DFT results

Si at the Σ13 (431)[-111] symmetric tilt grain boundary in fcc Cu, one solute atom per 0.98 nm² by r2SCAN (remark: not checked against measurements) => surface segregation energy from a substitutional site in bulk Cu, solute at its most stable site on either fracture surface (negative if bound) -0.48 eV